DFT results

* polar orthorhombic (Pca21) Hf0.5Zr0.5O2 with Sn on 6.25% of the cation sites, (111) film at +2% biaxial strain, one quasi-random Hf15Zr15Sn2O64 cell, lowest unconstrained path found for polarization reversal in 32 formula units: HSE06 on r2SCAN+rVV10 geometries calculated energy gap (at the transition state) 5.66 eV
* ZrO<sub>2</sub> with the monoclinic P21/c structure, Sc acceptors on 12.5% of the cation sublattice, O-site vacancies (3.12%) providing charge compensation, polar-phase (111) in-plane lattice, ε<sub>∥</sub> = +2%, this phase in its lowest-energy epitaxial orientation, single quasirandom Zr<sub>28</sub>Sc<sub>4</sub>O<sub>62</sub> supercell: r2SCAN+rVV10 (remark: not checked against measurements) calculated energy gap (counting any defect levels) 3.94 eV
* zinc blende ZnS with Cd on 16.7% of the cation sites, stress-free, one quasi-random Zn40Cd8S48 cell: HSE06 on r2SCAN+rVV10 geometries (remark: this method missed its lab check) calculated energy gap (counting any defect levels) 3.12 eV
* Sc-substituted Pbca ZrO<sub>2</sub> (6.25% of cation sites) carrying both compensating (1.56%) and uncompensated (3.12%) vacancies on the O sublattice, cell and ions relaxed to zero stress, single Zr<sub>30</sub>Sc<sub>2</sub>O<sub>61</sub> SQS cell: PBEsol (remark: not checked against measurements) calculated energy gap (counting any defect levels) 1.05 eV
* layered hexagonal (held flat) AlN with Ga on 4.17% of the cation sites and La on 4.17% of the cation sites, stress-free, one quasi-random Al44Ga2La2N48 cell: LDA (remark: the same calculation in HSE06 missed its lab check) calculated energy gap (counting any defect levels) 2.75 eV
* tetragonal (P42/nmc) ZrO2 with La on 6.25% of the cation sites and Mo on 3.12% of the cation sites, stress-free, one quasi-random Zr29La2MoO64 cell: HSE06 on r2SCAN+rVV10 geometries (remark: not checked against measurements) calculated energy gap (counting any defect levels) 3.80 eV
* tetragonal (P42/nmc) HfO2 with Tb on 12.5% of the cation sites and compensating vacancies on 3.12% of the O sites, stress-free, one quasi-random Hf28Tb4O62 cell: HSE06 on r2SCAN+rVV10 geometries (remark: not checked against measurements; the tetragonal cell is distorted, and is tetragonal only on average; 4f levels left out) calculated energy gap (counting any defect levels) 5.98 eV
* tetragonal (P42/nmc) ZrO2 with C on 3.12% of the anion sites and compensating vacancies on 3.12% of the O sites, stress-free, Zr32C2O60 cell: HSE06 (remark: not checked against measurements) calculated energy gap (counting any defect levels) 3.83 eV
* Be/Sn co-substituted AlN in the layered hexagonal phase, kept flat, with cation-site fractions of 4.17% and 4.17%, respectively, cell and ions relaxed to zero stress, single Al<sub>44</sub>Be<sub>2</sub>Sn<sub>2</sub>N<sub>48</sub> SQS cell: r2SCAN+rVV10 (remark: the same calculation in HSE06 missed its lab check) calculated energy gap (counting any defect levels) 3.30 eV
* polar orthorhombic HfO<sub>2</sub> (space group 29) with cation-site Ca at 6.25% and compensating O vacancies on 3.12% of the O sublattice, polar-phase (111) in-plane lattice, ε<sub>∥</sub> = 0%, this phase in its lowest-energy epitaxial orientation, single quasirandom Hf<sub>30</sub>Ca<sub>2</sub>O<sub>62</sub> supercell: r2SCAN (remark: not checked against measurements) calculated energy gap (counting any defect levels) 4.09 eV
* wurtzite GaN co-doped with Ca (12.5% of cation sites) and Ge (12.5% of cation sites), unstressed, one Ga<sub>36</sub>Ca<sub>6</sub>Ge<sub>6</sub>N<sub>48</sub> SQS, +P to −P along the lowest unconstrained path located, 48 f.u. switched: HSE06 on r2SCAN+rVV10 geometries calculated energy gap (at the transition state) 2.37 eV
* Gd-doped antipolar orthorhombic Pbca Hf<sub>0.5</sub>Zr<sub>0.5</sub>O<sub>2</sub> with 12.5% Gd on the cation sites and 3.12% charge-compensating O vacancies on the O sites, polar-phase (111) in-plane lattice, ε<sub>∥</sub> = -2%, this phase in its lowest-energy epitaxial orientation, single quasirandom Hf<sub>14</sub>Zr<sub>14</sub>Gd<sub>4</sub>O<sub>62</sub> supercell: HSE06 on r2SCAN+rVV10 geometries (remark: not checked against measurements; 4f levels left out) calculated energy gap (counting any defect levels) 5.44 eV
* polar orthorhombic Hf<sub>0.5</sub>Zr<sub>0.5</sub>O<sub>2</sub> (space group Pca2_1) with 6.25% of the cations replaced by Ge and 6.25% by Ce, stress-free cell, one SQS of composition Hf<sub>14</sub>Zr<sub>14</sub>Ge<sub>2</sub>Ce<sub>2</sub>O<sub>64</sub>, uniform +P to -P reversal, polar ↔ spacer layers: HSE06 on r2SCAN+rVV10 geometries (remark: the band's highest image may be no saddle; another path to the same state is lower) calculated energy gap (at the transition state) 4.03 eV
* La/P-codoped HfO<sub>2</sub> in the antipolar Pbca phase, 3.12 cation% La and 3.12 cation% P, cell and ions relaxed to zero stress, single Hf<sub>30</sub>LaPO<sub>64</sub> SQS cell: HSE06 on r2SCAN+rVV10 geometries (remark: not checked against measurements) calculated energy gap (counting any defect levels) 5.61 eV
* polar orthorhombic (Pca21) ZrO2 with S on 1.56% of the anion sites, stress-free, Zr32O63S cell: HSE06 (remark: not checked against measurements) calculated energy gap (counting any defect levels) 4.51 eV
* Sr/Hf co-doped rocksalt AlN with 12.5% Sr and 12.5% Hf on the cation sites, cell and ions relaxed to zero stress, single Al<sub>36</sub>Sr<sub>6</sub>Hf<sub>6</sub>N<sub>48</sub> SQS cell: HSE06 on r2SCAN+rVV10 geometries (remark: this method missed its lab check) calculated energy gap (counting any defect levels) 3.32 eV
* (001)-oriented BaTiO<sub>3</sub>/BaSnO<sub>3</sub> perovskite superlattice, 2/2 superlattice, fully relaxed, space group Amm2: DD-PBE0 on r2SCAN+rVV10 geometries (remark: not checked against measurements) calculated energy gap 3.60 eV
* perovskite SrZrO<sub>3</sub>:Zn,Ta (1 Zn_Zr + 2 Ta_Zr per 8 f.u.), most stable configuration found, cell and ions fully relaxed, P-1 symmetry: HSE06 on r2SCAN+rVV10 geometries (remark: not checked against measurements) calculated energy gap 4.22 eV
* lanthanum and phosphorus co-doped tetragonal-phase Hf<sub>0.5</sub>Zr<sub>0.5</sub>O<sub>2</sub> (P42/nmc), at 3.12% and 3.12% of cation sites, respectively, cell and ions relaxed to zero stress, single Hf<sub>15</sub>Zr<sub>15</sub>LaPO<sub>64</sub> SQS cell: HSE06 on r2SCAN+rVV10 geometries (remark: not checked against measurements) calculated energy gap (counting any defect levels) 5.85 eV
* rock salt GaN with Cr on 25% of the cation sites, stress-free, one quasi-random Ga36Cr12N48 cell: HSE06 on r2SCAN+rVV10 geometries (remark: this method missed its lab check; an electronic state is unsure) calculated energy gap (counting any defect levels) 2.41 eV
* polar orthorhombic Hf<sub>0.75</sub>Zr<sub>0.25</sub>O<sub>2</sub> (space group 29) with cation-site Sc at 6.25% and compensating O vacancies on 1.56% of the O sublattice, stress-free cell, one SQS of composition Hf<sub>23</sub>Zr<sub>7</sub>Sc<sub>2</sub>O<sub>63</sub>, uniform +P to -P reversal, polar ↔ spacer layers: HSE06 on r2SCAN+rVV10 geometries (remark: another path to the same state is lower) calculated energy gap (at the transition state) 5.39 eV
* wurtzite AlN co-doped with Mg (16.7% of cation sites) and Ti (16.7% of cation sites), (0001) film, biaxial strain ε = +3%, one Al<sub>32</sub>Mg<sub>8</sub>Ti<sub>8</sub>N<sub>48</sub> quasirandom cell, lowest-lying unconstrained +P to −P path found, 48 f.u.: HSE06 on r2SCAN+rVV10 geometries calculated energy gap (at the transition state) 2.25 eV
* wurtzite AlN co-doped with Ca (8.33% of cation sites) and Zr (8.33% of cation sites), (0001) thin film, in-plane biaxial strain +1%, one Al<sub>40</sub>Ca<sub>4</sub>Zr<sub>4</sub>N<sub>48</sub> quasirandom supercell, homogeneous ferroelectric switching along the path through the planar h-BN-like configuration: HSE06 on r2SCAN+rVV10 geometries calculated energy gap (at the transition state) 2.61 eV
* bilayer of GaSe-type Ga2SSe (Se-Ga-Ga-S from the bottom) on ZrS2 in AbC AbbA stacking, stacking order: bottom → top, anions: uppercase, in-plane lattices: strained to match: HSE06 on r2SCAN+rVV10 geometries (remark: not checked against measurements) calculated energy gap 1.25 eV